Calculated properties

[PBEsol on r²SCAN geometries] V2AlC (P63/mmc), Zn migration by the vacancy mechanism, on Al's site, paired with a vacancy of Al (remark: not checked against measurements): solute–vacancy binding enthalpy at 0 K (positive when the pair is bound) = -0.05 eV
[G0W0@ωB97X-D3(BJ)//ωB97X-D3(BJ)] gaseous MoEtCl, name: chloro(ethyl)molybdenum (remark: not checked against measurements): ionisation energy of occupied level 13, counted from the highest, degenerate levels grouped = 20.6 eV, ionisation energy of occupied level 14, counted from the highest, degenerate levels grouped = 23.3 eV, ionisation energy of occupied level 15, counted from the highest, degenerate levels grouped = 24.9 eV